Task: estimate the LDA result for CdMg5Te6 [C2].
Answer: d_min(Cd–first shell) 2.791 angstrom and longest Cd bond length in the first coordination shell 2.801 angstrom

Task: estimate the PBEsol result for CdMnTe2 [Cm].
Answer: d_min(Cd–first shell) 2.790 angstrom and longest Cd bond length in the first coordination shell 2.812 angstrom

Q: What does PBEsol give for Mg3CdHgSSe4 [Pm]?
A: The d_min(Cd–first shell) is 2.574 angstrom and the longest Cd bond length in the first coordination shell is 2.640 angstrom.

Task: estimate the rev-vdW-DF2 result for Sn5CdMg2Se8 [Pm, No. 6].
Answer: d_min(Cd–first shell) 2.596 angstrom and longest Cd bond length in the first coordination shell 2.751 angstrom